{"formula": "NbMoPt14", "sg": "P4/mmm", "case": "neutral Pt vacancy (site 1 of 5), 32-atom cell", "xc": "r2SCAN+SOC", "average DOS within approximately ±0.4 eV of the Fermi level [states/eV per atom]": 0.909}
{"formula": "LaCoIr", "sg": "Imma", "xc": "DFT (r2SCAN)", "average DOS within approximately ±0.4 eV of the Fermi level [states/eV per atom]": 1.089, "highest zone-center phonon frequency of the computed cell [cm^-1]": 202.6}
{"formula": "PdAu2Sn4", "sg": "P-1", "xc": "DFT (LDA)", "average DOS within approximately ±0.4 eV of the Fermi level [states/eV per atom]": 0.361}
{"formula": "Hf3Ti2W3C4", "sg": "P3m1", "case": "neutral point defect Va(Hf) (site 2 of 3), supercell of 48 atoms", "xc": "hybrid DFT (HSE06)", "remark": "doubtful: the cells may differ in a second way, such as a distortion that only some of them made, so their differences needn't come from the stated change", "average DOS within approximately ±0.4 eV of the Fermi level [states/eV per atom]": 0.475}
{"formula": "La2Y3ScTe6", "sg": "P-1", "case": "neutral La interstitial, 36-atom cell", "xc": "DFT (LDA)", "average DOS within approximately ±0.4 eV of the Fermi level [states/eV per atom]": 0.678}
{"formula": "MgFeSn2O6", "sg": "R3", "case": "neutral point defect Va(Sn) (site 1 of 2), supercell of 40 atoms", "xc": "r2SCAN+rVV10", "average DOS within approximately ±0.4 eV of the Fermi level [states/eV per atom]": 0.002, "net spin magnetic moment per cell [Bohr magnetons]": 20, "maximum spin magnetic moment on a single atom [Bohr magnetons]": 4.038}
{"formula": "Ba2AuTe2F2", "sg": "P-4m2", "case": "point defect Br(Te), substituted fraction x = 1/8", "xc": "optB88-vdW", "average DOS within approximately ±0.4 eV of the Fermi level [states/eV per atom]": 0.369}
{"formula": "ScZr2InN", "sg": "P4/mmm", "xc": "vdW-DF-cx", "average DOS within approximately ±0.4 eV of the Fermi level [states/eV per atom]": 0.662}
{"formula": "TiCu2Al", "sg": "Fm-3m", "case": "Ga substituting for Ti, 12.5% Ga", "xc": "DFT (r2SCAN)", "average DOS within approximately ±0.4 eV of the Fermi level [states/eV per atom]": 0.387}
{"formula": "Mg10NiRh7Bi2", "sg": "I4/mmm", "case": "distant pair", "xc": "r2SCAN+SOC", "average DOS within approximately ±0.4 eV of the Fermi level [states/eV per atom]": 0.462}
{"formula": "Zr5Ga3O", "sg": "P63/mcm", "case": "Pb substituting for Zr (17-fold site), 1 in 20", "xc": "DFT (r2SCAN)", "average DOS within approximately ±0.4 eV of the Fermi level [states/eV per atom]": 0.561}
{"formula": "PuOsB4", "sg": "Cmmm", "case": "point defect Co(Os), substituted fraction x = 1/4", "xc": "DFT (LDA)", "remark": "not the ground state", "average DOS within approximately ±0.4 eV of the Fermi level [states/eV per atom]": 0.931, "spin polarisation near the Fermi level [%]": 65.94, "net spin magnetic moment per cell [Bohr magnetons]": 17.46, "maximum spin magnetic moment on a single atom [Bohr magnetons]": 4.041}
{"formula": "Y2Pd3RhGe4", "sg": "P-4m2", "case": "neutral Pd-on-Ge antisite (site 2 of 3), 40-atom cell", "xc": "DFT (PBEsol)", "average DOS within approximately ±0.4 eV of the Fermi level [states/eV per atom]": 0.504}
{"formula": "La2Pd4Ga3Al", "sg": "P-4m2", "case": "neutral Pd vacancy (site 3 of 3), 30-atom cell", "xc": "MS0", "average DOS within approximately ±0.4 eV of the Fermi level [states/eV per atom]": 0.665}
{"formula": "HfTiN", "sg": "C2/m", "xc": "DFT (PBEsol)", "average DOS within approximately ±0.4 eV of the Fermi level [states/eV per atom]": 0.646}
{"formula": "TaNi14Ga", "sg": "P4/mmm", "case": "neutral Ni vacancy (site 2 of 5), 32-atom cell", "xc": "r2SCAN+rVV10", "average DOS within approximately ±0.4 eV of the Fermi level [states/eV per atom]": 0.895, "spin polarisation near the Fermi level [%]": -63.56, "net spin magnetic moment per cell [Bohr magnetons]": 12.97, "maximum spin magnetic moment on a single atom [Bohr magnetons]": 0.976}